| compound | space group | case | theory | result |
|---|---|---|---|---|
| Ca3MgN | Pm-3m | N-site C (C_N), 1 out of 7 | PBEsol | mean density of states in a window of roughly ±0.4 eV centred on EF 0.720 states/eV per atom |
| Ru6CoAg | P4/mmm | Ag-site Cd (Cd_Ag), 1 out of 4 | mBEEF | mean density of states in a window of roughly ±0.4 eV centred on EF 1.197 states/eV per atom |
| HfNiAuAl | P-3m1 | Sc substituting for Hf, 1 in 8 | MS-PBEl | mean density of states in a window of roughly ±0.4 eV centred on EF 0.427 states/eV per atom |
| CoFeNiO4 | Imma | Ni-site Mn (Mn_Ni), 1 out of 4 | r2SCAN | mean density of states in a window of roughly ±0.4 eV centred on EF 0.276 states/eV per atom; DOS spin polarization near EF -10.93 %; total spin moment ms of the cell 42.93 μB; max. atomic spin moment ms 3.857 μB |